Calculated properties

HfTi5N6 (C2/m), +1.6% biaxial strain in the (010) plane, other dimensions held by PET-MAD-S 1.6 (machine-learned potential) => energy relative to the unstrained structure 8.818 meV per atom, average in-plane stress (σ_xx + σ_yy)/2 (tensile > 0) 8.533 GPa
La4BiSb3 (Pm-3m), -1.5% uniaxial strain along [001] by PBE => energy relative to the unstrained structure 3.000 meV per atom, uniaxial stress σ (positive in tension) -1.800 GPa